Task: estimate the DFT-r2SCAN result for wurtzite CdS (P63mc) with Al on 6.25% of the Cd sites (1.2×10²¹ cm⁻³) (periodic array of neutral dopants, at the undoped r2SCAN+rVV10 lattice, no spin-orbit coupling) (remark: not checked against measurements).
Answer: Fermi-surface band velocity as a fraction of the undoped band's, corrected for folding by the dopant superlattice 0.98, spectral weight retained by the unfolded band at E$_F$ 93 %, site-projected band weight on Al (Fermi surface) 2.8 % and wavefunction weight of the undoped band on the replaced atom at k$_F$ 2.9 %

Q: What does HSE06 on r2SCAN geometries give for Ge-doped BP (F-43m, 3.12% of P sites substituted, 1.3×10²¹ cm⁻³) (neutral dopants on a regular lattice, r2SCAN cell of the dopant-free crystal, SOC off) (remark: not checked against measurements)?
A: The Fermi-surface band velocity as a fraction of the undoped band's, corrected for folding by the dopant superlattice is 0.98, the spectral weight retained by the unfolded band at E$_F$ is 85 %, the site-projected band weight on Ge (Fermi surface) is 7.4 % and the wavefunction weight of the undoped band on the replaced atom at k$_F$ is 1.8 %.